DFT results

Ag2 Ge1 Mn1 S4(123) slab (space group I-4)
functional: r²SCAN
remark: may be polar
surface energy σ: 0.55 J/m²

Co1 Cu1 Sc2 Sn2(001) slab (space group Pmc2<sub>1</sub>)
functional: r2SCAN+rVV10
surface energy σ: 1.61 J/m²

Pd8Te (space group I4/mmm), (110) surface
functional: r²SCAN
surface energy σ: 1.34 J/m²

C5 Lu4 Ni2(101) slab (space group Pmm2), treated as non-magnetic
functional: r²SCAN
surface energy σ: 1.52 J/m²

cadmium polonide(110) slab (space group F-43m)
functional: r²SCAN
surface energy σ: 0.21 J/m²

Ni2AlO2(BO3) (space group Pbam), (001) surface
functional: r2SCAN+U
surface energy σ: 1.35 J/m²

As1 Cl1 F2(140) slab (space group Ama2)
functional: r²SCAN
surface energy σ: 0.04 J/m²

Ni3V2O8 (space group Cmce), (131) surface
functional: r2SCAN+U+rVV10
surface energy σ: 1.36 J/m²

Pr2Rh2Cu (space group Cmce), (131) surface
functional: r²SCAN
surface energy σ: 1.19 J/m²

LuMgAg (space group P-62m), (11-21) surface
functional: r²SCAN
surface energy σ: 1.08 J/m²

tetragonal WSi2 (space group I4/mmm), (110) surface
functional: r²SCAN
surface energy σ: 2.44 J/m²

Ag1 Cd2 In1 S4(110) slab (space group Pmn2<sub>1</sub>)
functional: r²SCAN
surface energy σ: 0.35 J/m²

As1 Cd1 In3 Te4(22-1) slab (space group P1)
functional: r²SCAN
surface energy σ: 0.38 J/m²

HgCdTe2 (space group R3m), (01-18) surface
functional: r2SCAN+rVV10
surface energy σ: 0.32 J/m²

Au3 In5 La2(041) slab (space group Cmc2<sub>1</sub>)
functional: r²SCAN
surface energy σ: 0.90 J/m²

double perovskite LiBa<sub>2</sub>ReO<sub>6</sub>(110) slab (space group Fm-3m)
functional: r2SCAN+rVV10
surface energy σ: 0.90 J/m²